Q: What does r2SCAN+D3(BJ) give for CdSnO2 (space group P4mm) (under 2 GPa pressure)?
A: The lattice constant a is 3.861 Å, the lattice parameter c is 4.259 Å, the density ρ is 6.883 g cm⁻³ and the average nearest-neighbor distance is 2.175 Å.

Task: estimate the PBE result for Mg3Fe4Al2 (space group P-1).
Answer: lattice constant a 5.009 Å, lattice parameter b 5.009 Å and lattice parameter c 12.22 Å

Task: estimate the PBE result for Mg2TiGeO6 (space group R3) ((0001)-plane biaxial strain: +1%).
Answer: lattice constant a 5.113 Å, lattice parameter c 13.84 Å, density ρ 4.215 g cm⁻³, average nearest-neighbor distance 1.927 Å, shortest center-to-vertex distance in the Mg coordination polyhedron 2.067 Å and maximum first-shell Mg–neighbour separation r_max 2.206 Å

Q: What does PBE+D3(BJ) give for Bi5AsSe3Te3 (space group P3m1) ((0001)-plane biaxial strain: +3%)?
A: The lattice constant a is 4.370 Å, the lattice parameter c is 22.10 Å, the density ρ is 7.902 g cm⁻³, the average nearest-neighbor distance is 2.991 Å, the shortest center-to-vertex distance in the Se coordination polyhedron is 2.798 Å and the maximum first-shell Se–neighbour separation r_max is 3.117 Å.

Q: What does PBE give for AgAu3Cu2Sn2 (space group Pm)?
A: The lattice constant a is 5.509 Å, the lattice parameter b is 4.253 Å, the lattice parameter c is 6.527 Å, the density ρ is 11.80 g cm⁻³, the average nearest-neighbor distance is 2.718 Å and the β angle of the conventional unit cell is 101.8 deg.

Q: What does PBEsol give for TiTaSi2 (space group Immm)?
A: The lattice constant a is 3.533 Å, the lattice parameter b is 4.481 Å, the lattice parameter c is 7.483 Å, the density ρ is 7.990 g cm⁻³ and the average nearest-neighbor distance is 2.560 Å.

Task: estimate the PBE result for Nb4CrSi3 (space group I4/mcm).
Answer: lattice constant a 9.952 Å and lattice parameter c 4.941 Å

Q: What does PBEsol give for SnHfO4 (space group Cmmm)?
A: The lattice constant a is 6.774 Å, the lattice parameter b is 6.825 Å, the lattice parameter c is 3.195 Å, the density ρ is 8.122 g cm⁻³ and the average nearest-neighbor distance is 2.073 Å.